Calculations on Ti on Si's site next to interstitial N in 4H-SiC (space group P63mc) (4H polytype, charge +2, Cs symmetry, atom: the defect's N, with 1 C, 1 Si and 1 Ti as neighbours) with r²SCAN yield an on-site force constant (stiffest axis, with all other atoms held) of 61.4 eV/Å², an on-site force constant (middle axis, with all other atoms held) of 14.5 eV/Å² and an on-site force constant (softest axis, with all other atoms held) of 5.67 eV/Å².